- cubic copper (#225), random distribution of I on the Cu sublattice, c = 2.9/100 per lattice site: PBEsol shortest I–I distance 3.09 Å, minimum interatomic distance r_min for I-Cu pairs 2.46 Å, shortest Cu–Cu distance 2.30 Å
- amorphous indium gallium zinc oxide with an atomic ratio of In:Ga:Zn = 2:3:1, O atom (bonded to 2 In and 2 Ga; 2.45 Å from the defect) at an O vacancy holding two H (charge +2; as one H on metal and a hydroxyl; the missing O was bonded to 2 In and 2 Ga; nearest metals Ga at 1.9 Å, Ga at 2.4 Å, In at 2.5 Å, In at 3.0 Å and In at 3.4 Å): HSE06 on r²SCAN geometries (remark: such values missed their lab check; a learned potential made the glass) oxygen-17 quadrupolar coupling C_Q 3.69 MHz
- alpha-aluminum oxide (#167), Cr-for-Al substitution, charge -1, spin 2, about C1 symmetry, nucleus: Al with 6 O at 1.81 to 1.99 Å, 3.2 Å from the atom with the most spin: HSE06 ²⁷Al quadrupolar coupling constant -3.43 MHz, quadrupole asymmetry parameter 0.78, N↑ − N↓ in the atom's Voronoi cell 0.003 electrons, s contribution to the site's PAW-sphere spin magnetisation 0.001 electrons, integrated p spin density inside the atomic PAW sphere 0.001 electrons, atomic d spin population ρd (PAW sphere) 0.001 electrons
- reaction Ti(CH3)2Cp2* → Ti(CH3)2(Cp)* + (Cp)* on Si-terminated C54-TiSi2(111) precovered with 13.2 H per nm², periodic surface cell of 1.82 square nanometres: r²SCAN+rVV10//rev-vdW-DF2 (remark: the same calculation in rev-vdW-DF2 missed its lab check on clean surfaces' barriers; the layer has a lower arrangement that the search missed; the surface itself rearranges; counts from the reactant's rearranged layer; the top may be too high, as its layer is in a higher form than the reactant's; the search may have missed a lower arrangement of the layer; may include a further rebuilding of the surface; a lower path may have been missed) apparent activation barrier, referenced to the gas-phase reactant 1.26 eV
- diffusion of the pair of substitutional P and a vacancy on Si sites along the coincidence interface of tetragonal MoSi2(110) with N-terminated TiN(111), coincidence-site match of 4:9 surface cells, θ = 0.1°, TiN strain 0.9%, 0.6%: RPBE (remark: the same calculation in r2SCAN missed its lab check; an idealized interface) segregation energy relative to the same defect in bulk MoSi2 (negative = favourable) -1.18 eV
- initially bare Rh(111), after adsorbing 4.0 Cl per nm², reaction 1/2 Cl2(g) → Cl(surface), 0.75 nm² cell: r²SCAN+rVV10 (remark: this method missed its lab check; r2SCAN+rVV10's magnetism here may be an artefact) mean ΔE_rxn from zero up to this coverage -2.44 eV, average reaction energy from 1.3 per nm² to this coverage -2.44 eV
- pristine Ta(110), ordered monolayer of the phosphonic acid C2H7O3P (R-PO(OH)2 → RPO3H* + ½ H2, R = ethyl), 3.72 molecules per square nanometre, with 2 in the computational cell: rev-vdW-DF2 (remark: this kind of calculation missed its lab check; such changes were mostly too negative) work-function modification Δϕ due to the coating -2.87 eV
- amorphous SiO2 capped with amorphous Al2O3, added O atom (bonded to 1 O at 1.30 Å and 1 Al at 1.82 Å with an angle of 119°; 0.1 Å into the amorphous Al2O3 from the interface) at interstitial O (charge +1; spin moment 1 μB; 0.1 Å into the amorphous Al2O3 from the interface) in a stack: HSE06 (remark: one small model of the interface; a lower structure may be missing) q_O (IAO, ground state) -0.20 e